Ga3PAs2 (C2) was studied in GW (G₀W₀@r²SCAN), where its computed smallest direct gap equals 1.987 eV.
Within mTASK, a V_Ge^0 center in ordered LiSn0.5Ge0.5S2 (Cm) (32-atom supercell) is found to have a computed widest gap near the Fermi level of 1.276 eV and a computed gap between filled and empty levels of 1.276 eV.
Within r2SCAN meta-GGA, In3Bi3Se8 (R-3m) is found to have a density of states within about 0.4 eV of the Fermi level of 0.234 states/eV per atom.
Within r²SCAN+rVV10, the (110) facet of MoNi2Zn (P4/mmm) (slab thickness = 7.4 Å) is found to have a surface energy of 2.69 J/m².